Simulation summary

Q: What does DFT (LDA) give for a bilayer of GaSe-type GaInS2 (S-Ga-In-S from the bottom) on GaSe-type GaInS2 (S-In-Ga-S from the bottom) sliding from AbbA BccB to AbbA CaaC stacking (stacking order: bottom → top, anions: uppercase) (remark: the same calculation in r2SCAN+rVV10 missed its lab check)?
A: The shear soliton width (Frenkel-Kontorova model) is 3.52 nm.

Q: What does r2SCAN+rVV10 give for the band of the O-H stretch of hydrogen-bonded OH bonded to Si (the 2nd highest in wavenumber of 4 such; one mode per cell) at the reacting site before the step Si-O-H* + HfCl4 → Si-O-HfCl3* + HCl (earlier: SiCl4 binds at O-H and loses Cl as HCl, then H2O replaces the grafted group's Cl with OH, releasing HCl (three times)) on α-cristobalite SiO2(101) surface with 4.9 single silanol groups per nm² (lateral cell size 1.6 nm²)?
A: The average length of the stretching bonds is 0.974 angstrom, the Cartesian interatomic force constant along the bond is 43.6 eV/Å² and the dHB(H···O) is 1.92 angstrom.

Q: What does DFT-r2SCAN give for an O atom (bonded to 3 In; 2.91 Å from the defect) at an O vacancy holding one H (charge +1; as H on metal; the missing O was bonded to 4 In; nearest metals In at 2.1 Å, In at 2.2 Å, In at 2.3 Å, In at 2.8 Å and In at 3.8 Å) in a-InGaZnO (In:Ga:Zn = 4:1:1) (remark: not checked against measurements; a learned potential made the glass; without the cell's charged background, about 0.2 eV higher per unit of positive charge; with the core hole its sign may differ)?
A: The O 1s binding energy shift in the initial-state approximation, relative to the O mean in the pristine film is -0.08 eV and the O 1s binding energy shift in the initial-state approximation, relative to the same atom without the defect is 0.20 eV.

Q: What does DFT-PBEsol give for O diffusion along the coincidence interface of Ir(111) with Ta-terminated WC-type TaN(0001) (matched at 16:13 surface cells, rotated by 13.9°, TaN strained by 2.7% and 2.7%) (remark: the same calculation in r2SCAN missed its lab check; an idealized interface)?
A: The oxygen interstitial migration energy in the [-101] direction is 2.69 eV and the oxygen interstitial migration energy in the [1-21] direction is 2.69 eV.

Q: What does LAK on r2SCAN geometries give for a Ga atom (bonded to 4 O; 2.96 Å from the defect) at an O vacancy holding one H (charge -1; as H on metal; the missing O was bonded to 1 In and 3 Zn; nearest metals In at 1.6 Å, Zn at 2.0 Å, Zn at 2.0 Å, Zn at 2.2 Å and Zn at 3.1 Å) in a-InGaZnO (In:Ga:Zn = 2:1:3) (remark: such values missed their lab check; a learned potential made the glass; it may ionize in a larger cell; metals trap two of the electrons, and in HSE06 such forms are almost never as stable as charge +1)?
A: The ⁷¹Ga quadrupole coupling constant (C_Q) is -15.6 MHz.

Q: What does PBEsol on HSE06 geometries give for a vanadium atom occupying an In lattice site in bixbyite In2O3 (charge 0, spin 1, on the In site with 6 O at a mean 2.19 Å, about C2 symmetry, nucleus: In with 6 O at 2.14 to 2.23 Å, 3.33 Å from the atom with the most spin, mean of 2 alike)?
A: The Voronoi spin population of the atom is 0.004 electrons.

Q: What does r2SCAN molecular dynamics give for the recoil ejection of O from the surface of bare bixbyite Y2O3(111) (kick along the outward normal to the O atom, which has 3 O-Y bonds to the surface and is outermost, 1.94 nm² cell at 0 K, one trajectory after a recoil of 10.19 eV)?
A: The normal translational energy En of O at time 55.73 fs is 1.37 eV and the normal translational energy En of O at time 69.08 fs is 1.20 eV.

Task: estimate the DFT-r2SCAN result for an O atom (bonded to 1 Ga and 2 Zn; 3.31 Å from the defect) at an O vacancy holding one H (charge -1; as H on metal; the missing O was bonded to 1 Ga and 3 Zn; nearest metals Zn at 1.8 Å, Zn at 1.9 Å, Zn at 1.9 Å, Ga at 2.3 Å and Zn at 3.2 Å) in a-GaZnO (Ga:Zn = 1:2) (remark: not checked against measurements; a learned potential made the glass; metals trap two of the electrons, and in HSE06 such forms are almost never as stable as charge +1; without the cell's charged background, about 0.2 eV higher per unit of positive charge; with the core hole its sign may differ).
Answer: O 1s binding energy shift in the initial-state approximation, relative to the O mean in the pristine film -0.27 eV and O 1s binding energy shift in the initial-state approximation, relative to the same atom without the defect 0.02 eV

Task: estimate the DFT-r2SCAN result for H hopping between interstitial positions in Ti3SiC2 (P6_3/mmc) (highest-energy TS for 3D migration, H neighbors: 1 C).
Answer: QTAIM atomic charge q(H) -0.22 e and QTAIM atomic basin volume of H 2.7 Å3

Q: What does DFT-HSE06 give for a Rh atom occupying a Sn lattice site in cassiterite (SnO2) (spin-polarized, total moment 2 μB at charge state +1 and 1 μB at charge state 0) (remark: such barriers missed their lab check, and real ones can be far lower)?
A: The electron capture barrier Eb (classical, CCD, initial charge state q = +1) is 0.62 eV, the Marcus-theory energy barrier to electron capture, initial charge +1 is 0.65 eV, the classical hole trapping barrier from configuration-coordinate potential energy curves, defect charge 0 before capture is 0.04 eV and the activation barrier for capture of a hole at charge 0, Marcus model is 0.03 eV.

Q: What does DFT-r2SCAN give for V_O near the a-Al2O3/β-Ga2O3(-201) interface (6.0 Å into the β-Ga2O3 from interface 2, total charge +1, reaction: H in the O vacancy → the vacancy + H on a nearby anion) (remark: one path at one site in one model; not checked against measurements)?
A: The forward activation energy is 1.82 eV, the backward barrier is 0.84 eV and the ΔE = E_final − E_initial is 0.98 eV.

Task: estimate the r2SCAN+rVV10 result for the reaction Si-O + CH3OH → Si-OCH3 + H-O of one molecule with one Si-O bond in organosilicate glass (SiCOH) with CH3/Si = 1 (Si22C22O33H66 model) (selected typical bond: 1.63 Å, target Si coordination: 3 O and 1 C, leaving O coordination: 2 Si, bond angle at that O: 130°, reported for the reaction's final state) (remark: the glass is a bond-switching model).
Answer: interatomic distance from the attacked Si center to the leaving-group O 3.12 angstrom, r(Si_attacked–O_molecule) 1.65 angstrom, interatomic distance between the reacting molecule's O and the migrating H 1.74 angstrom and distance between the leaving O and the transferred H 0.98 angstrom

Q: What does RPBE ΔSCF on r2SCAN+rVV10 geometries give for a C atom (bonded to 2 H, C and Al) of intact adsorbed AlEt3 on clean, distorted cubic TaN(100) surface (adsorbed at an areal density of 0.65/nm²) (remark: its lab check passed, but had no case like this; the thin slab distorts; the surface is metastable, as it has a lower form; the slab is probably too thin, so it may be 0.4 eV off; the hole is probably overscreened in this small cell)?
A: The C 1s binding energy (referenced to the Fermi level, calibrated to one measured line) is 284.57 eV.

Q: What does DFT-r2SCAN give for an O atom (bonded to 3 Ga; 3.14 Å from the defect) at interstitial H (charge -1; as H on metal; nearest metals Zn at 1.8 Å, In at 1.9 Å, Ga at 2.9 Å, Zn at 2.9 Å and In at 3.1 Å) in a-InGaZnO (In:Ga:Zn = 1:4:1) (remark: not checked against measurements; a learned potential made the glass; usually not the lowest form at this charge; without the cell's charged background, about 0.2 eV higher per unit of positive charge; with the core hole its sign may differ)?
A: The O 1s binding energy shift in the initial-state approximation, relative to the O mean in the pristine film is 0.01 eV and the O 1s binding energy shift in the initial-state approximation, relative to the same atom without the defect is 0.13 eV.

Task: estimate the HSE06 on r2SCAN geometries result for interstitial Ag at the perfect screw dislocation in CdTe (F-43m) (Burgers vector 1/2⟨110⟩, line along ⟨110⟩, core structure: shuffle set, in the middle of a six-membered ring, one defect per 18.5 Å of line) (remark: the same calculation in r2SCAN missed its lab check in Si; the core shifts or is rebuilt, so it depends on the defects' spacing).
Answer: defect–dislocation interaction energy at defect charge q = +1, with attraction counted as positive 0.67 eV

Task: estimate the r2SCAN on HSE06 geometries result for the C–C complex (C_O–C_O) in beta-Ga2O3 (charge +1, spin 1/2, on the O site with 3 Ga at a mean 1.91 Å and the O site with 3 Ga at a mean 1.91 Å, about Ci symmetry, nucleus: O with 4 Ga at 1.87 to 2.05 Å, 2.8 Å from the atom with the most spin, mean of 2 alike).
Answer: e²qQ/h for ¹⁷O -1.70 MHz and Voronoi spin population of the atom 0.032 electrons

Task: estimate the DFT-r2SCAN result for a Ga atom (bonded to 4 O; 3.46 Å from the defect) at an O vacancy (charge +2; the missing O was bonded to 1 In, 1 Ga and 1 Zn; nearest metals Zn at 1.8 Å, In at 2.3 Å, Ga at 2.5 Å, Ga at 3.5 Å and In at 4.0 Å) in amorphous InGaZnO4 of low density (5.24 g/cm³) (remark: such values missed their lab check; a learned potential made the glass; includes a lasting rearrangement of the glass).
Answer: ⁷¹Ga quadrupole coupling constant (C_Q) -17.1 MHz and quadrupole asymmetry parameter η 0.63

Task: estimate the r2SCAN on r2SCAN+rVV10 geometries result for intact adsorbed acetylacetone (enol) on fluorine-terminated anatase TiO2(101) (5.2 terminal F/nm², 5.2 bridging F/nm²) (adsorbed at an areal density of 0.86/nm²) (remark: a bond of the surface opens).
Answer: adsorbate-induced vacuum level shift relative to the adsorbate-free surface -1.82 eV

Q: What does DFT (LDA) give for Ho-doped tetragonal (P42/nmc) ZrO2 with Ho on 12.5% of cation sites and compensating vacancies on 3.12% of O sites (fully relaxed, single Zr28Ho4O62 SQS) (remark: not checked against measurements)?
A: The average ion-clamped dielectric constant ε∞ is 5.42.

Task: estimate the r2SCAN ΔSCF on r2SCAN+rVV10 geometries result for a Si atom (in Cl4Si2; bonded to 3 Cl and Si, and to N of the surface) of reacted Si2Cl6 (split into Cl4Si2 (on N and Si) and 2 × Cl (on Si)) on bare (0001) β-Si3N4 (adsorbed at an areal density of 0.67/nm²) (remark: its lab check passed, but had no case like this; the surface is metastable, as it has a lower form; other products may be lower).
Answer: Si 2p3/2 core-level binding energy (CLBE, from the surface's pre-adsorption vacuum level, aligned to one measured peak) 108.45 eV, ΔEB(Si 2p3/2) relative to the substrate line 1.65 eV, Si 2p3/2 CLS in the initial-state approximation, relative to the substrate peak 2.04 eV and final-state component of the Si 2p3/2 CLS (referenced to the substrate line) -0.39 eV

Task: estimate the rev-vdW-DF2 result for the reaction Mo(CH2CHCHCH2)3* → Mo(CH2CHCHCH2)2(CH2CHCCH2)* + H* on Mo(110) precovered with 9.1 NH per nm² (1.75 nm² cell) (remark: this method missed its lab check on clean surfaces' barriers; an adsorbed state may be short-lived; the layer has a lower arrangement that the search missed).
Answer: activation energy from the adsorbed reactant 0.54 eV

Q: What does r2SCAN+rVV10 give for a neutral Ga atom on Si's site in H:Si(001)-2×1 (periodic cell with a 2.36 nm² cross section) (remark: its k-points omit Γ, so the gap may be too wide)?
A: The top of the occupied states of the slab with Ga in the surface atomic layer, relative to vacuum is -5.20 eV and the LUS of the slab with Ga in the top atomic layer vs. E_vac is -5.09 eV.

Q: What does r2SCAN+rVV10 give for a Cl atom (bonded to Sn, and to Hf of the surface; Cl-Sn 2.37 Å, Cl-surface Hf 2.92 Å) of intact adsorbed SnCl4 on monoclinic HfO2(-111) hydroxylated to 2.3 bridged and 2.3 terminal OH groups/nm² (adsorbed at an areal density of 0.76/nm²) (remark: a bond of the surface opens)?
A: The height above the topmost non-hydrogen atom of the adsorbate-free surface is 1.0 angstrom.

Task: estimate the r2SCAN+rVV10 result for a C atom (in C8H20N2OTa; bonded to N and 3 C) of the adsorbed product of the step O-Ta(NtBu)(NEt2)2* + H2O → O-Ta(NtBu)(NEt2)(OH)* + HNEt2 (earlier: Ta(NtBu)(NEt2)3 binds at O-H and loses NEt2 as HNEt2) on amorphous Ta2O5 with 4.7 OH groups/nm² (adsorbed at an areal density of 0.79/nm²) (remark: one small patch, and a learned potential made the glass; the surface is metastable, as it has a lower form; the product may have lower forms).
Answer: bond distance R(C–N) 1.44 angstrom, bond length d(C-C) 1.53 angstrom and height above the topmost non-hydrogen atom of the adsorbate-free surface 0.0 angstrom

Task: estimate the DFT-r2SCAN result for Cd on Ti's site in tetragonal SrTiO3 (I4/mcm) (net spin 0 μB at charge 0 and 1 μB at charge -1) (remark: one charge is never the lowest (negative U); depends on the cell's size; may include a distortion of the host itself).
Answer: mass-weighted atomic displacement between the relaxed 0 and -1 charge states 4.86 amu^½ Å and maximum ionic displacement between the 0 and -1 charge states 0.70 angstrom

Task: estimate the PBEsol on r2SCAN geometries result for Sb migration by the vacancy mechanism in RuTi (Pm-3m) (on Ti's site, paired with a vacancy of Ti, rich limits set by the pure elements or spontaneous vacancies, ignoring other compounds) (remark: the same calculation in r2SCAN missed its lab check; diffusion in real samples may be far faster).
Answer: activation energy of diffusion with equilibrium vacancies, Ru-rich 4.67 eV and activation energy of diffusion with equilibrium vacancies, Ti-rich 6.17 eV

Q: What does r2SCAN+rVV10 give for the removal of one surface atom as GeH2Cl(g) on H-passivated Ge(111) slab, one H per top Ge atom, with 3.2 HCl per square nanometre adsorbed on it (lateral cell area of 1.25 nm²) (remark: not checked against measurements; a rebuilt layer, which a real surface needn't reach; an upper bound)?
A: The lowest removal energy found among the sites, with any ligands supplied by the surface is 3.06 eV.

Q: What does r2SCAN with semicore states give for an O atom (bonded to 1 In and 3 Zn at 1.93 to 2.37 Å) in amorphous In-Ga-Zn oxide (In:Ga:Zn = 5:1:6) (defect-free, quenched sample 7) (remark: such values missed their lab check; a learned potential made the glass)?
A: The ¹⁷O NMR quadrupolar coupling parameter C_Q is 3.13 MHz.

Q: What does binary-encounter-Bethe (BEB) theory on G0W0 levels//ωB97X-D3(BJ) give for gaseous W(C2Me2)(CO)5 (name: (2-butyne)pentacarbonyltungsten) (remark: not checked against measurements)?
A: The electron-impact TICS at 8 eV is 0.209 Å², the electron-impact TICS at 10 eV is 1.43 Å², the electron-impact TICS at 12 eV is 2.90 Å², the electron-impact TICS at 15 eV is 5.09 Å², the electron-impact TICS at 20 eV is 11.4 Å² and the electron-impact TICS at 30 eV is 21.2 Å².

Q: What does r2SCAN + T-matrix and Boltzmann transport give for a Cl atom occupying a P lattice site in cubic GaP (charge-neutral defect, Cl displaced from the lattice site after relaxation) (remark: this method missed its lab check; rough, as it's largely extrapolated to long waves; rough, as an atom is too loosely held to be harmonic)?
A: The κL at 300 K with 1 × 10²¹ defects/cm³ is 8.96 W m-1 K-1.

Task: estimate the rev-vdW-DF2 result for atomic H adsorbed on Si-terminated CoSi2(111) precovered with 0.7 iPr-dad per nm² (1.49 nm² cell, iPr-dad: 1,4-diisopropyl-1,4-diazabutadiene).
Answer: d(H_ads–Co_surf), shortest 1.60 angstrom and d(H_ads–Si_surf), shortest 1.75 angstrom

Q: What does optB86b-vdW on r2SCAN geometries give for Cr impurity in Nb2N (P-31m) (Δμi ≤ 0 and vacancy E_f ≥ 0 as the only bounds on the rich limits, no limits from other compounds) (remark: not checked against measurements)?
A: The activation energy for interstitial diffusion at equilibrium under Nb-rich conditions, referenced to the most stable site is 4.41 eV and the activation energy for interstitial diffusion at equilibrium under N-rich conditions, referenced to the most stable site is 5.98 eV.